## Sn₃Ni₃CaBa₂Ge₆ (Fmm2, orthorhombic)
r²SCAN results
mean distance from Ca to its 17 nearest neighbours: 3.441 Å